TaPtAl [P63/mmc] / HSE06 hybrid DFT / formation energy from the elements -0.75 eV/atom
InY₂N₃ [Immm] / r2SCAN meta-GGA / formation energy from the elements -1.27 eV/atom
Ag₃Ba₆TlTe₁₄ [P6₃/mcm] / r2SCAN+rVV10 / formation energy from the elements -1.15 eV/atom
MgDyB₄ [Cmmm] / r2SCAN meta-GGA / formation energy from the elements -0.47 eV/atom